Computed values

1. monoclinic HfO2 in P21/c, Bi on Hf's site, net spin 1 μB at charge 0 and 0 μB at charge -1: DD-r2SCAN (remark: one charge is never the lowest (negative U); the host also self-traps holes; such values missed their lab check) emission width at 0 K (hole capture at charge -1) 0.53 eV